Simulation summary

When cubic RaAc3Bi4 (space group Pm-3m) is calculated with r2SCAN+rVV10, the total magnetic moment per atom is 0.00 μB/atom.
We ran GGA-PBE on tetragonal Tc3CoSi2 (space group P4/mmm) and found that its total magnetic moment per atom is 0.00 μB/atom.
We ran optB86b-vdW on NbReSe4 (space group Pmma) and found that its total magnetic moment per atom is 0.00 μB/atom.
We ran r2SCAN+D4 on LuOAt (space group P21/m) and found that its total magnetic moment per atom is 0.00 μB/atom.
We ran r2SCAN+rVV10 on hexagonal La2OsIrI (space group P-6m2) and found that its total magnetic moment per atom is 0.00 μB/atom.
We ran r²SCAN on orthorhombic K5Na5Tl2O8 (space group Pmc21) and found that its total magnetic moment per atom is 0.00 μB/atom.
When orthorhombic TaO2I (space group Imm2) is calculated with r2SCAN+rVV10, the total magnetic moment per atom is 0.00 μB/atom.
When cubic AgIr2S4 (space group Fd-3m) is calculated with GGA-PBEsol, the total magnetic moment per atom is 0.00 μB/atom.
We ran r²SCAN on cubic magnesium hexafluorotitanate (space group Fm-3m) and found that its total magnetic moment per atom is 0.00 μB/atom.
We ran r2SCAN+rVV10 on monoclinic ScI2Cl (space group C2/m) and found that its total magnetic moment per atom is 0.00 μB/atom.
We ran r²SCAN on CaAu2 (space group P6/mmm) and found that its total magnetic moment per atom is 0.00 μB/atom.
We ran r2SCAN+rVV10 on hexagonal Cs6CdTe4 (space group P63mc) and found that its total magnetic moment per atom is 0.00 μB/atom.
When KNiIn8 (space group Fm-3m) is calculated with r²SCAN, the total magnetic moment per atom is 0.00 μB/atom.
When rhombohedral ScMo2B6 (space group R-3m) is calculated with GGA-PBEsol, the total magnetic moment per atom is 0.00 μB/atom.
When hexagonal SrPtCd (space group P-62m) is calculated with LDA, the total magnetic moment per atom is 0.00 μB/atom.
We ran r²SCAN on hexagonal LaAl3C3 (space group P63/mmc) and found that its total magnetic moment per atom is 0.00 μB/atom.
When tetragonal LiMgPd (space group P4/nmm) is calculated with r²SCAN, the total magnetic moment per atom is 0.00 μB/atom.
When orthorhombic Cs2KNaTe2 (space group Cmcm) is calculated with r²SCAN, the total magnetic moment per atom is 0.00 μB/atom.
When cubic lithium borohydride (space group F-43m) is calculated with r2SCAN+rVV10, the total magnetic moment per atom is 0.00 μB/atom.
When orthorhombic HfReTc (space group Imma) is calculated with r²SCAN, the total magnetic moment per atom is 0.00 μB/atom.
We ran r²SCAN on rhombohedral NaAgSc2S4 (space group R-3m) and found that its total magnetic moment per atom is 0.00 μB/atom.
We ran r²SCAN on monoclinic Pb2DyTaO6 (space group C2/c) (remark: 4f moments left out) and found that its total magnetic moment per atom is 0.00 μB/atom.
We ran r²SCAN on cubic PtAlP (space group F-43m) and found that its total magnetic moment per atom is 0.00 μB/atom.
When NbP3O10 (space group P-1) is calculated with r²SCAN, the total magnetic moment per atom is 0.00 μB/atom.